First-principles data

## half-Heusler TiPtGe in F-43m, Cr substituting for Ti, 12.5% Cr
PBEsol+DMFT results
largest long-lived d-shell local moment in the paramagnetic state: 2.934 Bohr magnetons
largest instantaneous d-electron local moment: 3.310 Bohr magnetons

## CaPtGa2, (010) film, about 10 Å thick, with Ba for the outermost Ca
HISS results
computed electronic band gap: 0.00 eV

## L12 TiPt3 in Pm-3m
PBEsol+DMFT results
largest long-lived d-shell local moment in the paramagnetic state: 0.116 Bohr magnetons
largest instantaneous d-electron local moment: 1.554 Bohr magnetons

## Al8As3Sb5 in #6, P_{Sb} defect (site 2 of 4), 1 in 20
DFT-HSE06 results
lattice constant a: 5.954 Å
length of lattice vector b: 8.435 Å
cell parameter along the c axis: 8.439 Å
doped-site bond distance d_avg, averaged over the 4 nearest neighbours: 2.433 Å
ΔV_atom/V_atom: -1.089 %

## CaIrO3-type MgGeO3, C_{O} defect (4-fold site), 1 in 30
DFT-PBEsol results
net magnetic moment of the simulation cell (spin only): 2 Bohr magnetons

## CdSnGe2O6 in #15
DFT-PBEsol results
harmonic mean of the directional hole effective masses: 1.698 m₀

## CaRh2GaGe (100) in #129, 4.1 Å film
vdW-DF results
DOS near EF (about ±0.2 eV): 0.524 states/eV per atom

## TiZnIn2 in #123, Ga_{Zn} defect, 1 in 8
DFT-r2SCAN results
DOS near EF (about ±0.4 eV): 0.390 states/eV per atom

## MgIr2In in Fm-3m
r2SCAN+SOC results
DOS near EF (about ±0.4 eV): 0.369 states/eV per atom

## Rh3Sn4 (100) in #12, 18.8 Å film
SCAN+rVV10 results
DOS near EF (about ±0.2 eV): 0.446 states/eV per atom

## SrZn2Al5 in #71, Cd_{Al} defect (7-fold site), 1 in 20
DFT-HSE06 results
DOS near EF (about ±0.4 eV): 0.221 states/eV per atom

## Ta2Sn3S2Se8 in #156, Va_{Se} (q = 0) defect (site 6 of 8), 45-atom cell
DFT-r2SCAN results
DOS near EF (about ±0.4 eV): 0.307 states/eV per atom

## BaSrTlInI6 in #146
SevenNet-l3i5 (machine-learned potential) results
elastic tensor component C44: 3.50 GPa
highest zone-center phonon frequency of the computed cell: 102.4 cm^-1
E_mix (ref. BaSrTl2I6 and BaSrIn2I6, both R3): -0.140 meV/atom
Hill-averaged Poisson ratio: 0.409
aggregate compressional wave velocity VP: 1.827 km s⁻¹
transverse elastic wave velocity in the polycrystal: 0.717 km s⁻¹

## TiMo8 in #139
PET-OMat-S (machine-learned potential) results
volume per atom: 15.8 A^3/atom

## Pd5Te2 (100) in #12, 12.4 Å film
DFT-PBEsol results
remark: doubtful: the cells may differ in a second way, such as a distortion that only some of them made, so their differences needn't come from the stated change
surface energy: 1.23 J m-2

## NaHfZr2O6 in Cm
DFT-PBEsol results
remark: doubtful: the cell and its end members may not have kept one structure
E_mix (ref. NaZr3O6 and NaHf3O6, both Cm): -8.702 meV/atom

## Nb6AlGaC2 in #38
PET-OMat-S (machine-learned potential) results
compression modulus: 177 GPa

## CaMgNiGe2 in I-4m2, Sc substituting for Ca, 1 in 5
DFT-r2SCAN results
DOS near EF (about ±0.4 eV): 0.371 states/eV per atom

## Mn5FeGe3 in #193, Va_{Ge} (q = 0) defect, 36-atom cell
DFT-r2SCAN results
mean outward relaxation of the nearest neighbours around the defect: -0.172 Å
maximum host-atom displacement: 1.218 Å

## Sc2S in P4/nmm
DFT-r2SCAN results
DOS near EF (about ±0.4 eV): 0.698 states/eV per atom

## MgZn3Te4, (11-20) slab, about 11 Å thick
DFT-PBEsol results
lattice constant a: 7.504 Å
length of lattice vector b: 14.37 Å
mean nearest-neighbour (NN) spacing: 2.614 Å
thickness t measured between outermost atomic centres: 9.477 Å

## RbNaTlBi in #160
rev-vdW-DF2 results
harmonic mean of the directional hole effective masses: 0.390 m₀

## Y4Cu2ZnGa in #166, Ga_{Y} (q = 0) defect (next to 4 Cu, 1 Ga and 3 Zn), 32-atom cell, from the pure elements
DFT-HSE06 results
remark: doubtful: it includes the strain energy of another functional's geometry
formation energy E_f: 0.69 eV

## tetragonal perovskite SrHfO3, In_{Sr} defect, 1 in 8
r2SCAN+rVV10 results
net magnetic moment of the simulation cell (spin only): 1 Bohr magnetons
maximum local spin moment: 0.311 Bohr magnetons

## Ag2CuPSe4 in #82, Ge_{P} defect, 1 in 5
SevenNet-l3i5 (machine-learned potential) results
substitutional energy: -0.61 eV

## Ti6N in P-31m
PET-OMat-S (machine-learned potential) results
formation enthalpy: -0.57 eV atom⁻¹

## In7Te10 in #155, Pb_{Te} defect (site 4 of 5), 1 in 20
optB88-vdW results
remark: doubtful: it includes the strain energy of another functional's geometry
substitutional energy: 1.06 eV

## Ta5Ti3C8 in #160
MACE-MPA-0 (machine-learned potential) results
formation enthalpy: -0.76 eV atom⁻¹

## Rb5CuBi2 in #166
DFT-HSE06 results
ρ: 4.434 g/cm3
mean nearest-neighbour (NN) spacing: 3.336 Å
lattice constant a: 6.311 Å
cell parameter along the c axis: 29.61 Å
avg. NN distance (Bi): 2.587 Å

## Pt3Zn2 in P4/mmm, (110) surface, 7.9 Å film
BEEF-vdW results
work function Φ: 5.14 eV

## delta-Pd2Al3 in P-3m1, (10-10) surface, 10.9 Å film
v2-sregTM results
work function Φ: 4.63 eV

## CdSn2Te3 in I4/mmm
DFT-r2SCAN results
lattice constant a: 4.449 Å
cell parameter along the c axis: 18.71 Å